Calculated properties

| crystal | space group | functional | remark | excess enthalpy over a mechanical mixture of I4/mmm SrRu₂Ge₂ and I4/mmm SrNi₂Ge₂ [meV per atom] |
|---|---|---|---|---|
| SrNiRuGe2 | F222 | MACE-MPA-0 (machine-learned potential) | doubtful: the cell and its end members may not have kept one structure | -0.714 |